- nickel platinum oxide (NiPtO4), freestanding sheet, biaxial strain ε_∥ = +4%: GGA-PBEsol average nearest-neighbor distance 1.944 angstrom, z_max − z_min of the atomic positions 1.770 angstrom, shortest O–neighbor distance in the first coordination shell 1.915 angstrom, d_max from O to its first coordination shell 2.029 angstrom
- SnCl4 (space group P2/c), on the lattice of ZrCl4: PBE+D3(BJ) average nearest-neighbor distance 2.414 angstrom, mean distance between the tin site and the 6 closest atoms 2.496 angstrom
- vanadium platinum telluride (VPtTe4) (space group P2/m, #10), ε_biax = +2.4% in the (001) plane, all other strains zero: GGA-PBEsol average nearest-neighbor distance 2.701 angstrom, shortest V–neighbor distance in the first coordination shell 2.693 angstrom, d_max from V to its first coordination shell 2.733 angstrom
- GeSnSe4, freestanding sheet: GGA-PBEsol average nearest-neighbor distance 2.593 angstrom, z_max − z_min of the atomic positions 3.126 angstrom, unit cell dimension a 3.690 angstrom, b lattice parameter 6.404 angstrom, mean distance between the germanium site and the 6 closest atoms 2.581 angstrom
- lutetium ruthenium iron silicide (Lu2Ru3Fe3Si4) (space group P2/m, #10), at the lattice parameters of La2Ru3Fe3Si4: GGA-PBEsol average nearest-neighbor distance 2.482 angstrom, mean distance between the lutetium site and the 20 closest atoms 3.259 angstrom
- Fe4Co3Ni intermetallic (space group P4/mmm, #123), sheared by +1.12% between the [100] and [001] axes: GGA-PBEsol average nearest-neighbor distance 2.413 angstrom, shortest Co–neighbor distance in the first coordination shell 2.406 angstrom, d_max from Co to its first coordination shell 2.440 angstrom
- tantalum molybdenum selenide (TaMo3Se8) (space group Imm2, #44), ε_biax = +1% in the (010) plane, all other strains zero: PBE+D3(BJ) average nearest-neighbor distance 2.547 angstrom, shortest Ta–neighbor distance in the first coordination shell 2.572 angstrom, d_max from Ta to its first coordination shell 2.575 angstrom
- Th2Ag intermetallic (space group I4/mcm, #140), at the lattice parameters of Th2In: r²SCAN average nearest-neighbor distance 3.217 angstrom, mean distance between the silver site and the 10 closest atoms 3.260 angstrom
- niobium tungsten telluride (NbWTe4) (space group P-6m2, #187), uniaxially strained by +3% along [1-100], zero transverse strain: rev-vdW-DF2 average nearest-neighbor distance 2.776 angstrom, shortest Te–neighbor distance in the first coordination shell 2.753 angstrom, d_max from Te to its first coordination shell 2.815 angstrom
- SrIrO3 (space group Pm-3m), on the lattice of SrCoO3: GGA-PBEsol average nearest-neighbor distance 2.044 angstrom, mean distance between the iridium site and the 6 closest atoms 1.887 angstrom
- TaTi2C2Si (space group P6_3mc, #186), ε_biax = +2.25% in the (0001) plane, all other strains zero: GGA-PBE average nearest-neighbor distance 2.263 angstrom, shortest Ti–neighbor distance in the first coordination shell 2.135 angstrom, d_max from Ti to its first coordination shell 2.234 angstrom
- SbPO5 (space group C2/c, #15), sheared by +2.4% between the [010] and [100] axes: LDA average nearest-neighbor distance 1.644 angstrom, shortest Sb–neighbor distance in the first coordination shell 1.915 angstrom, d_max from Sb to its first coordination shell 2.007 angstrom
- H2YGaO4 (space group Pm, #6), ε_biax = -3% in the (001) plane, all other strains zero: GGA-PBE average nearest-neighbor distance 1.411 angstrom, shortest H–neighbor distance in the first coordination shell 1.031 angstrom, d_max from H to its first coordination shell 1.038 angstrom
- zinc arsenide (Zn3As2) (space group Pn-3m, #224), at the lattice parameters of Zn3P2: GGA-PBEsol average nearest-neighbor distance 2.434 angstrom, mean distance between the arsenic site and the 6 closest atoms 2.434 angstrom
- YBi2 intermetallic (space group Cmce, #64), sheared by +1.8% between the [001] and [100] axes: GGA-PBE average nearest-neighbor distance 3.186 angstrom, shortest Y–neighbor distance in the first coordination shell 3.233 angstrom, d_max from Y to its first coordination shell 3.503 angstrom
- Co3Pd intermetallic (space group P-3m1, #164), uniaxially strained by +3% along [0001], zero transverse strain: GGA-PBEsol average nearest-neighbor distance 2.497 angstrom, shortest Co–neighbor distance in the first coordination shell 2.447 angstrom, d_max from Co to its first coordination shell 2.679 angstrom
- Be2RbBO3F2 (space group R32, #155), ε_biax = -3.6% in the (0001) plane, all other strains zero: GGA-PBEsol average nearest-neighbor distance 1.586 angstrom, shortest F–neighbor distance in the first coordination shell 1.530 angstrom, d_max from F to its first coordination shell 1.530 angstrom
- h-BN (space group P63/mmc), +1.5% uniaxial strain along [1-100], other dimensions held: rVV10 average nearest-neighbor distance 1.462 angstrom, shortest B–neighbor distance in the first coordination shell 1.462 angstrom, d_max from B to its first coordination shell 1.473 angstrom
- chromium manganese boride (CrMnB4) (space group Pmmm, #47), at the lattice parameters of NbMnB4: GGA-PBEsol average nearest-neighbor distance 1.938 angstrom, mean distance between the chromium site and the 12 closest atoms 2.358 angstrom
- MgCu2-type Ru2Th, ε_biax = +2% in the (001) plane, all other strains zero: r²SCAN average nearest-neighbor distance 2.876 angstrom, shortest Th–neighbor distance in the first coordination shell 3.177 angstrom, d_max from Th to its first coordination shell 3.350 angstrom
- SnSi3C2Ge2 (space group Pm), +1.2% shear strain between [001] and [010]: r²SCAN average nearest-neighbor distance 2.083 angstrom, shortest Ge–neighbor distance in the first coordination shell 2.374 angstrom
- Re4S5Se3 (space group Pm, #6), ε_biax = -4.5% in the (001) plane, all other strains zero: PBE+D3(BJ) average nearest-neighbor distance 2.406 angstrom, shortest Re–neighbor distance in the first coordination shell 2.359 angstrom, d_max from Re to its first coordination shell 2.915 angstrom
- lead tin hafnium oxide (Pb2SnHf3O9) (space group P-3m1, #164): r²SCAN (remark: doubtful) average nearest-neighbor distance 2.198 angstrom, c-axis length 7.165 angstrom
- yttrium lutetium ruthenium carbide (YLuRu6C4) (space group P6/mmm, #191), ε_biax = +2.25% in the (0001) plane, all other strains zero: r²SCAN average nearest-neighbor distance 2.286 angstrom, shortest Ru–neighbor distance in the first coordination shell 2.159 angstrom, d_max from Ru to its first coordination shell 2.176 angstrom
- manganese ruthenium nickel germanide (MnRuNiGe) (space group F-43m, #216), at the lattice parameters of MnCoNiGe: GGA-PBEsol average nearest-neighbor distance 2.464 angstrom, mean distance between the ruthenium site and the 8 closest atoms 2.464 angstrom
- molybdenum oxide (MoO3) (space group Pna2_1, #33), sheared by +0.75% between the [001] and [010] axes: LDA average nearest-neighbor distance 1.770 angstrom, shortest Mo–neighbor distance in the first coordination shell 1.743 angstrom, d_max from Mo to its first coordination shell 2.140 angstrom
- GeZr3O8 (space group C222, #21), at the lattice parameters of HfZr3O8: GGA-PBE average nearest-neighbor distance 2.045 angstrom, mean distance between the germanium site and the 6 closest atoms 2.002 angstrom
- manganese oxide (Mn6O) (space group P-31m, #162), uniaxially strained by +1.5% along [0001], zero transverse strain: GGA-PBEsol average nearest-neighbor distance 1.928 angstrom, shortest O–neighbor distance in the first coordination shell 1.928 angstrom, d_max from O to its first coordination shell 1.928 angstrom
- gold bismuth scandium oxide (Au2BiScO4) (space group P-3m1, #164), at the lattice parameters of Au2BiGaO4: r²SCAN average nearest-neighbor distance 2.076 angstrom, mean distance between the scandium site and the 6 closest atoms 2.121 angstrom
- zinc aluminum vanadium oxide (Zn4AlVO8) (space group P2/m, #10), uniaxially strained by +2.4% along [001], zero transverse strain: GGA-PBE average nearest-neighbor distance 1.917 angstrom, shortest Al–neighbor distance in the first coordination shell 1.946 angstrom, d_max from Al to its first coordination shell 1.966 angstrom
- yttrium aluminum oxide (YAlO3) (space group R-3c, #167), ε_biax = +2% in the (0001) plane, all other strains zero: GGA-PBE average nearest-neighbor distance 2.003 angstrom, shortest Y–neighbor distance in the first coordination shell 2.269 angstrom, d_max from Y to its first coordination shell 2.269 angstrom
- niobium tungsten tin sulfide (NbWSn2S8) (space group Cm, #8), uniaxially strained by +3% along [100], zero transverse strain: PBE+D3(BJ) average nearest-neighbor distance 2.447 angstrom, shortest W–neighbor distance in the first coordination shell 2.360 angstrom, d_max from W to its first coordination shell 2.446 angstrom